Calculated properties

Q: What does r2SCAN+rVV10 give for the reaction Ru(tmm)(CO)3 → Ru(tmm)(CO)2* + CO (Ru(tmm)(CO)3 = tricarbonyl(trimethylenemethane)ruthenium) on α-cristobalite SiO2(101) with a surface NH2 density of 4.9 nm⁻² (cell footprint 1.63 nm²) (remark: the slab has a lower form; the surface is metastable, as it has a lower form)?
A: The Ru-N distance at the transition state (a bond that the reaction forms) is 2.81 Å, the Ru-C distance at the transition state (a bond that the reaction breaks) is 2.60 Å, the lower bound on the transition state's imaginary frequency is 137 cm-1 and the zero-point correction to the transition-state energy (relative to the separated reactants) is -0.03 eV.